Simulation summary

PBEsol predicts that ordered K₂Se₂.₅S₀.₅ in Cm, No. 8 has a bulk elastic modulus of 18 GPa.
r2SCAN+D4 gives the Zn_Se[0] defect (next to 1 Mg and 3 Zn) in Cd₃MgS₄Se₂Zn₂ in P3m1, No. 156 (36-atom simulation cell) (remark: doubtful) a net magnetic moment of the simulation cell (spin only) of 0.459 Bohr magnetons and a max. atomic spin moment m_s of 0.045 Bohr magnetons.
r2SCAN+D3(BJ) gives Sb2Te3 in Pnma (remark: doubtful: it includes the strain energy of another functional's geometry) an E_f of -0.1 eV/atom. Experiment gives Sb2Te3 (rhombohedral, R-3m) a formation enthalpy of -56.5 kJ/mol (298 K).
r2SCAN predicts that the (110) face of pyrite-type O₂Ru (3.4 Å thick) has a workfunction of 5.4 eV. Experiment gives O2Ru (P42/mnm) a work function of 4.8 eV.
PBEsol predicts that the (11-20) surface of ZrMoN2 in P-6m2 (8.8 Å film) has a density of states within about 0.2 eV of the Fermi energy of 0.494 states/eV per atom.
vdW-DF-cx gives the (010) face of Al₅N₆Sc in C2/m, No. 12 (8.8 Å thick) an ionisation energy of 4.8 eV.
HSE06 predicts that a nanosheet of GeI₂LaY in R3m, No. 160 (1 monolayer) (remark: doubtful) has an electron affinity (EA) of 4.4 eV.
PBE gives the Cd_Ga defect in AlAsBiGa in R3m, No. 160 (site fraction 1/7) (remark: doubtful: it includes the strain energy of another functional's geometry) a substitution energy E_sub of 0.4 eV.
PBE predicts that the (0001) face of CrN₃Sr₃ in P6₃/m, No. 176 (10.5 Å thick) (remark: doubtful) has an ionisation energy of 2.5 eV.
PBEsol predicts that the (101) face of CuIr₂ in I4/mcm, No. 140 (7.1 Å thick) has a workfunction of 4.8 eV.
PBE predicts that the (0001) face of α-quartz GeO₂ in P3₂21, No. 154 (7.6 Å thick) has an ionisation energy of 8.2 eV.
PBEsol gives a neutral Cd vacancy (site 2 of 6) in Cd6SSe5 in P3m1 (36-atom cell) an average outward displacement of the defect's nearest neighbors of -0.239 angstrom and a largest displacement magnitude among host-lattice atoms of 0.316 angstrom.
PET-OMAD-S (machine-learned potential) gives the (10-10) surface of Hf2TiC3 in P-3m1 (11.1 Å film) a surface energy σ of 3.8 J/m².
SevenNet-l3i5 (machine-learned potential) gives the (010) face of Al₂As₃B₂Sb in Cm, No. 8 (3.7 Å thick) a surface energy σ of 0.5 J/m².
PBE predicts that NbO₄Ti in Cmmm, No. 65 has a lattice constant a of 6.679 angstrom, a cell length b of 6.818 angstrom, a c of 2.993 angstrom, a volumetric mass density of 4.990 g/cm³, a ⟨d_NN⟩ of 2.007 angstrom and a mean separation ⟨d⟩ between niobium and its 6 closest neighbors of 2.036 angstrom.
r2SCAN gives ordered Hf₀.₅Ti₀.₅H in Pm, No. 6 a density of states within about 0.4 eV of the Fermi energy of 0.494 states/eV per atom.